Simulation summary

tetragonal CuSi$_{2}$BAs$_{4}$ (I-4, #82)
functional: r²SCAN
crystal density: 4.79 g/cc
energy relative to competing phases: 83 meV/atom
atomization energy per atom: 3.90 eV atom⁻¹